First-principles data

compound & symmetry & method & result \\
\hline
Mg$_4$MnTe$_5$ & I$\bar{4}$, tetragonal & r²SCAN+rVV10 & energy separation to the next valence band of the same spin 0.00 eV \\
NaPuSnCl6 & P-31c & r²SCAN+rVV10 & energy separation to the next valence band of the same spin 0.00 eV; energy distance to the opposite-spin VBM 0.96 eV \\
Rb3MnSc3S8 & R-3m & r²SCAN+rVV10 & energy separation to the next valence band of the same spin 0.00 eV \\
AgO$_4$S & Pnma, orthorhombic & r2SCAN meta-GGA & energy separation to the next valence band of the same spin 0.00 eV \\
Cs$_4$IrO$_4$ & I4/m, tetragonal & r²SCAN+rVV10 & energy separation to the next valence band of the same spin 0.59 eV \\
BrI$_3$Np & Cmcm, orthorhombic & r²SCAN+rVV10 & energy separation to the next valence band of the same spin 0.00 eV \\
AgO$_9$P$_3$ & C222$_1$, orthorhombic & r2SCAN meta-GGA & energy separation to the next valence band of the same spin 0.00 eV \\
CrMoO$_6$Sr$_2$ & C2/m, monoclinic & r²SCAN+U & energy separation to the next valence band of the same spin 0.90 eV \\
Ca$_2$Cs$_2$NpO$_6$ & C2/m, monoclinic & r2SCAN meta-GGA & energy separation to the next valence band of the same spin 0.93 eV; energy distance to the opposite-spin VBM 0.80 eV \\
BaNi(SO4)2 & C2/m & r²SCAN+U & energy separation to the next valence band of the same spin 0.06 eV \\
C$_{10}$H$_{10}$Cu$_2$O$_{12}$ & P2$_1$/c, monoclinic & r²SCAN+rVV10 & energy separation to the next valence band of the same spin 0.00 eV \\
C$_2$Fe$_2$O$_7$ & P321, trigonal & r²SCAN+U & energy separation to the next valence band of the same spin 0.00 eV \\
CeNi(BO3)2 & R-3 & r²SCAN+U & energy separation to the next valence band of the same spin 0.01 eV \\
BaCs$_2$Np$_2$S$_7$ & I4/mmm, tetragonal & r²SCAN+rVV10 & energy separation to the next valence band of the same spin 0.05 eV \\
K$_3$Np$_2$Se$_6$Tl & C2/m, monoclinic & r²SCAN+rVV10 & energy separation to the next valence band of the same spin 0.09 eV \\
Cl$_6$CuPbRb & C2, monoclinic & r²SCAN+rVV10 & energy separation to the next valence band of the same spin 0.45 eV \\
CoIIn$_2$O$_8$ & Cmmm, orthorhombic & r2SCAN meta-GGA & energy separation to the next valence band of the same spin 0.38 eV \\
BaAgPuO5 & C2/c & r2SCAN meta-GGA & energy separation to the next valence band of the same spin 0.14 eV \\
Bi$_2$K$_2$S$_6$U & C2/m, monoclinic & r²SCAN+rVV10 & energy separation to the next valence band of the same spin 0.00 eV \\
Mg30ZnCrO32 & P4/mmm & r²SCAN+U & energy separation to the next valence band of the same spin 1.73 eV \\
B$_2$Ni$_3$O$_8$Pt & C2/m, monoclinic & r²SCAN+U & energy separation to the next valence band of the same spin 0.00 eV \\
K2MgPuSe4 & P2/m & r²SCAN+rVV10 & energy separation to the next valence band of the same spin 0.12 eV \\
F$_7$Fe$_2$Ra & P$\bar{1}$, triclinic & r²SCAN+U & energy separation to the next valence band of the same spin 0.14 eV; energy distance to the opposite-spin VBM 1.76 eV \\
C$_2$H$_8$Mn$_2$N$_2$Se$_2$ & Pbca, orthorhombic & r²SCAN+rVV10 & energy separation to the next valence band of the same spin 0.00 eV \\
CdNiO$_6$Pu & C2/c, monoclinic & r²SCAN+U & energy separation to the next valence band of the same spin 0.08 eV \\
Ag$_5$F$_{12}$Tl$_2$ & P$\bar{1}$, triclinic & r2SCAN meta-GGA & energy separation to the next valence band of the same spin 0.00 eV \\
CrK$_2$NaO$_4$ & I$\bar{4}$, tetragonal & r²SCAN+U & energy separation to the next valence band of the same spin 2.32 eV \\
Ca$_3$CoO$_6$Rh & P$\bar{1}$, triclinic & r²SCAN+U & energy separation to the next valence band of the same spin 0.01 eV \\
Cs2CuCdCl6 & I4/mmm & r²SCAN+rVV10 & energy separation to the next valence band of the same spin 0.26 eV \\
CuNi$_3$O$_4$ & Cmmm, orthorhombic & r²SCAN+U & energy separation to the next valence band of the same spin 1.22 eV \\
Ba$_2$O$_6$PuSr & P2$_1$/c, monoclinic & r2SCAN meta-GGA & energy separation to the next valence band of the same spin 0.00 eV \\
MnGe13Si17P & Pm & r2SCAN meta-GGA & energy separation to the next valence band of the same spin 0.00 eV \\